Calculated properties

* reaction Ru(C2H5)Cp(CO)2* → Ru(CH3CH)Cp(CO)2* + H* on Ru(0001): RPBE//rev-vdW-DF2 activation energy from the adsorbed reactant 0.46 eV, ETS relative to the gas-phase reactant 0.12 eV
* *BOH → *OH + *B over Mo(321): r2SCAN+rVV10//rev-vdW-DF2 (remark: the same calculation in rev-vdW-DF2 missed its lab check) activation energy from the adsorbed reactant 0.63 eV